Calculated properties

- α-quartz SiO2(10-10) with a vicinal silanol density of 7.6 nm⁻², etch step (*O)3Si(OH) + HF(g) + NH3(g) → (*O)2SiF(OH) + *OH + NH3(g) (HF breaking the Si-O back bond, with NH3 as the proton's relay), A_cell = 1.31 nm²: r²SCAN+rVV10 (remark: this method missed its lab check on barriers; a better way to the gas may need less; a higher saddle may lie on the way; a proton is already shared or passed in the adsorbed state) overall Ea (max. rise from any state to a later one, incl. desorption) 2.12 eV
- InF3(01-12), ligand transfer F* + AlCl(CH3)2 → CH3* + AlFCl(CH3), which hands CH3 to a top In atom (originally bonded to 6 F), 1.17 nm² cell: HSE06-D3(BJ)//r²SCAN+rVV10 (remark: r2SCAN+rVV10 missed its lab check on barriers; a more strongly bound state lies off this path) overall activation barrier including product desorption (maximum energy increase from any state to a subsequent one) 1.76 eV
- outward boron transport at the (110)-oriented tungsten surface, 1.8 B atoms/nm², from the lowest-energy site at a depth of 2.15–4.3 Å to the lowest-energy site within 2.15 Å below the surface: BEEF-vdW on rescaled rev-vdW-DF2 geometries (remark: not checked against measurements) overall activation energy (no ZPE) 1.69 eV
- outward oxygen transport at the (10-11)-oriented ruthenium surface, 15.1 O/nm² adlayer (10/cell), weakest-bound atom, 2.15–4.3 Å deep → subsurface ≤ 2.15 Å deep, most stable site of each range, rest on the surface: RPBE on rescaled rev-vdW-DF2 geometries (remark: not checked against measurements) overall activation energy (no ZPE) 1.03 eV